Computed values

Formula & Symmetry & Case & Functional & Remark & Substitution energy [eV] \\
\hline
NiGaSn & F-43m & In substituting for Ga, 1 in 8 & PBEsol & - & 0.4 \\
In₅AlP₆ & Pmm2, orthorhombic & substitutional Hg impurity at the In site (site 2 of 3), substituted fraction x = 1/10 & SevenNet-0 (machine-learned potential) & - & 0.9 \\
cubic palladium diselenide & - & substitutional Zn impurity at the Pd site, substituted fraction x = 1/8 & HSE06 & - & -0.2 \\
niobium diselenide (NbSe₂) & P6₃/mmc, hexagonal & substitutional Bi impurity at the Nb site (site 2 of 2), substituted fraction x = 1/12 & optB86b-vdW & doubtful: it includes the strain energy of another functional's geometry & 3.4 \\
Mn₂IrCo₂PtAl₂ & P4̄m2, tetragonal & substitutional Ru impurity at the Ir site, substituted fraction x = 1/4 & r²SCAN & doubtful: it includes the strain energy of another functional's geometry & 1.0 \\
In₅AlAs₆ & C2, monoclinic & substitutional Ga impurity at the Al site, substituted fraction x = 1/4 & PET-OMAD-S+D3(BJ) (machine-learned potential) & - & 0.2 \\
majindeite (Mg₂Mo₃O₈) & - & substitutional Cu impurity at the Mg site (6-fold site), substituted fraction x = 1/4 & HSE06 & doubtful: it includes the strain energy of another functional's geometry & 5.6 \\
Ti₂IrSi₂ & P4/mbm, tetragonal & substitutional Au impurity at the Ir site, substituted fraction x = 1/8 & PBEsol & - & 1.5 \\
Ca₂Ga₂O₅ & Ima2, orthorhombic & substitutional P impurity at the O site (6-fold site), substituted fraction x = 1/20 & r²SCAN & - & 7.2 \\
Zn₂SSe & Pmm2, orthorhombic & substitutional P impurity at the S site (site 1 of 3), substituted fraction x = 1/6 & r²SCAN & - & 2.5 \\
Y₃Pd₂ & R3̄, rhombohedral & substitutional Hf impurity at the Y site (10-fold site), substituted fraction x = 1/18 & SG4 & doubtful: it includes the strain energy of another functional's geometry & 0.6 \\
Li2InGaSe4 & I-4 & Pb substituting for Ga, 1 in 5 & BEEF-vdW & doubtful: it includes the strain energy of another functional's geometry & 1.4 \\
Ag2Ga2S3Te & C2 & Pb substituting for Ga, 1 in 8 & HSE06 & doubtful: it includes the strain energy of another functional's geometry & 1.9 \\
Ca₂LaIn₉ & P4/mmm, tetragonal & substitutional Cd impurity at the In site (site 4 of 4), substituted fraction x = 1/18 & PBEsol & - & 0.2 \\
Au₃In₃BiSb₂ & P3m1, trigonal & substitutional Pt impurity at the Au site (next to 4 In and 4 Sb), substituted fraction x = 1/12 & PET-MAD-S 1.6 (machine-learned potential) & - & -1.0 \\
cinnabar-type cadmium telluride & - & substitutional Ni impurity at the Cd site, substituted fraction x = 1/12 & optB88-vdW & doubtful: it includes the strain energy of another functional's geometry & 1.7 \\
double perovskite barium holmium niobate & - & substitutional Rb impurity at the Ba site, substituted fraction x = 1/8 & PBEsol & - & 3.1 \\
CaRh₆As₄ & P6̄m2, hexagonal & substitutional Zn impurity at the As site (9-fold site), substituted fraction x = 1/12 & PBEsol & - & 1.0 \\
L12 MnNi₃ & Pm3̄m, cubic & substitutional Cr impurity at the Ni site, substituted fraction x = 1/24 & r²SCAN & - & 1.3 \\
palladium(II) fluoride (PdF₂) & Pa3̄, cubic & substitutional Sb impurity at the Pd site, substituted fraction x = 1/8 & r²SCAN & - & -3.2 \\
Cu₇Sn & Fm3̄m, cubic & substitutional Sb impurity at the Sn site, substituted fraction x = 1/4 & r²SCAN & doubtful & 0.2 \\
Zr₂AgIn & I4/mmm, tetragonal & substitutional Pb impurity at the In site, substituted fraction x = 1/8 & PBEsol & - & 0.2 \\
TaIrCoAl & P4mm, tetragonal & substitutional Nb impurity at the Ta site, substituted fraction x = 1/8 & TM & doubtful: it includes the strain energy of another functional's geometry & 0.1 \\
2H-zinc selenide & - & substitutional Ca impurity at the Zn site, substituted fraction x = 1/24 & r2SCAN-L & doubtful: it includes the strain energy of another functional's geometry & -1.7 \\